First-principles data

When rocksalt BaTe (Fm3̄m, no. 225) is calculated with PET-OMat-S+D3(BJ) (machine-learned potential), the longitudinal sound speed in the polycrystalline material is 3.222 km s⁻¹, the polycrystalline transverse sound velocity is 1.819 km s⁻¹ and the Debye temperature ΘD from the average sound velocity is 172.2 K.
When Pb₂CGe (Cm, no. 8) is calculated with PW91, the density of states N(E) averaged over approximately EF ± 0.4 eV is 0.358 states/eV per atom.
We ran rigid-ion Morse (force field) on ZrSnSi2O8 (Immm) and found that its atomic volume is 10.3 Å³/atom.
We ran PBE on YLuO₃ (P3m1, no. 156) and found that its softest optical mode frequency at q = 0 (negative if unstable) is 116.6 1/cm, its ⟨ε∞⟩ is 4.360, its n∞ (orientational average) is 2.088 and its birefringence n∥ − n⊥ relative to the optic axis is -0.043.
When HfTi3O8 (C2/m) (+1.5% uniaxial strain along [001]) is calculated with r2SCAN, the reciprocal of the direction-averaged inverse hole effective mass is 2.785 m_e, the strain energy is 1.205 meV atom⁻¹ and the uniaxial stress σ (positive in tension) is 2.390 GPa.
When TiCoGe (P6̄2m, no. 189) is calculated with PBE (remark: doubtful: it includes the strain energy of another functional's geometry), the formation enthalpy is -0.55 eV per atom.
When LaYTa₂O₈ (C2, no. 5) is calculated with MACE-MPA-0+D3(BJ) (machine-learned potential), the softest optical mode frequency at q = 0 (negative if unstable) is 104.1 1/cm.
We ran PBE on ordered In₀.₅Ga₀.₅P (Cm, no. 8) (+1.5% axial strain in the [100] direction) and found that its reciprocal of the direction-averaged inverse hole effective mass is 0.174 m_e, its strain energy is 1.590 meV atom⁻¹ and its uniaxial stress σ (positive in tension) is 1.472 GPa.
We ran GW (G0W0@PBE) on cubic CaZrO₃ (Pm3̄m, no. 221) (under an applied pressure of 6 GPa) and found that its calculated lowest direct bandgap is 5.465 eV.
We ran GW (G0W0@PBE) on GeTiO4 (P63) and found that its calculated lowest direct bandgap is 6.938 eV.
We ran r²SCAN+D3(BJ) on BiSb₃Se₃Te₃ (R3m, no. 160) ((001) in-plane biaxial strain of -1.5%) and found that its strain energy is 3.779 meV atom⁻¹ and its mean in-plane stress (negative in compression) is -1.343 GPa.
We ran PBEsol on K₂O₆BrCl (R3m, no. 160) (+2.4% axial strain in the [11̄00] direction) and found that its mean transverse strain ε_trans is -0.834 %.